Computed values

As2Se3 (C2/m), (100) surface / r²SCAN+D4 / E<sub>surf</sub>: 0.19 J/m^2
monoclinic NiCu<sub>2</sub>Cl<sub>6</sub> (C2/m), (20-1) face / r²SCAN+U / E<sub>surf</sub>: 0.06 J/m^2
orthorhombic VAg<sub>2</sub>LiO<sub>4</sub> (Pmn2<sub>1</sub>), (230) face / r2SCAN meta-GGA / E<sub>surf</sub>: 0.53 J/m^2
triclinic CdI<sub>2</sub>Cl<sub>3</sub> (P-1), (10-1) face / r²SCAN+rVV10 / E<sub>surf</sub>: 0.19 J/m^2
tetragonal GaV<sub>2</sub>Nb (P4<sub>2</sub>/mmc), (001) face / r2SCAN meta-GGA / E<sub>surf</sub>: 2.15 J/m^2
rhombohedral TlCd<sub>4</sub>As<sub>3</sub> (R-3m), (0001) face / r2SCAN meta-GGA / E<sub>surf</sub>: 0.20 J/m^2
cubic InCoRh<sub>2</sub> (Fm-3m), (110) face / r2SCAN meta-GGA / E<sub>surf</sub>: 1.57 J/m^2
hexagonal FeMn<sub>3</sub>NbHf (P6<sub>3</sub>mc), (11-22) face / r2SCAN meta-GGA / E<sub>surf</sub>: 2.23 J/m^2
rhombohedral gallium trifluoride, (11-26) face / r2SCAN meta-GGA / E<sub>surf</sub>: 0.89 J/m^2
orthorhombic Sn<sub>4</sub>Ge (Imma), (105) face / r2SCAN meta-GGA / E<sub>surf</sub>: 0.75 J/m^2
cubic Ni<sub>2</sub>Cu<sub>2</sub>BaF<sub>12</sub> (Pn-3), (211) face / r²SCAN+U (remark: perhaps lowered by a distortion) / E<sub>surf</sub>: 0.70 J/m^2
triclinic NaLiLu<sub>2</sub>N<sub>8</sub>O<sub>24</sub> (P1), (100) face / r2SCAN meta-GGA / E<sub>surf</sub>: 0.11 J/m^2
rhombohedral SnPd<sub>2</sub>F<sub>12</sub> (R-3), (0001) face / r2SCAN meta-GGA / E<sub>surf</sub>: 0.03 J/m^2
triclinic TaMgNa<sub>3</sub>O<sub>5</sub> (P-1), (-113) face / r²SCAN+rVV10 / E<sub>surf</sub>: 0.96 J/m^2
monoclinic Cr<sub>5</sub>S<sub>8</sub> (C2/m), (20-1) face / r2SCAN meta-GGA / E<sub>surf</sub>: 0.64 J/m^2
orthorhombic molybdenum sesquioxide (Pbcn), (310) face / r2SCAN meta-GGA / E<sub>surf</sub>: 2.35 J/m^2
Nb5V2N8 (Cmcm), (111) surface / r2SCAN meta-GGA / E<sub>surf</sub>: 2.11 J/m^2
CsEuMgF6 (Imma), (011) surface / r²SCAN+rVV10 (remark: may be polar) / E<sub>surf</sub>: 0.56 J/m^2
Mn3Ni4Ge (P4/mmm), (100) surface / r2SCAN meta-GGA / E<sub>surf</sub>: 1.89 J/m^2
tetragonal SrNaP (P4/nmm), (101) face / r²SCAN+rVV10 / E<sub>surf</sub>: 0.74 J/m^2
rhombohedral CdSrCs<sub>2</sub>I<sub>6</sub> (R3), (2-1-13) face / r²SCAN+rVV10 / E<sub>surf</sub>: 0.17 J/m^2
MnCoAl (Cmcm), (010) surface / r2SCAN meta-GGA / E<sub>surf</sub>: 1.99 J/m^2
Mg19SiN10S2 (P63/mmc), (10-12) surface / r2SCAN meta-GGA / E<sub>surf</sub>: 1.45 J/m^2
Mn5Co2Al (P4/nmm), (001) surface / r2SCAN meta-GGA / E<sub>surf</sub>: 1.80 J/m^2